DFT results

Within PET-OMat-S (machine-learned potential), NiAs-type BeTe is found to have a ΔE relative to the ZB phase of 518.2 meV per atom. ordered Si1.75Ge1.25P4 (P1, triclinic) was studied in PET-MAD-S 1.6 (machine-learned potential), where its bulk modulus B equals 60 GPa. GaB2P2Sb (P3m1, trigonal) was studied in HSE06, where its electron effective mass m* equals 0.31 mₑ. Within HSE06, Cu2Ge3S2Se3 (R3m) (at 0.5 GPa) is found to have an electronic DOS in a window of about ±0.2 eV centered on the Fermi energy of 0.384 states/eV per atom.